compound	symmetry	method	K-site bond length averaged over the 4 nearest neighbours [Å]
K2CuGaF6	C2/m	r²SCAN	2.553
KPS	P21/m	r²SCAN	3.145
K2TeS3	Cc	GGA-PBEsol	3.158
K3AgBr3I	Cm	r²SCAN	3.313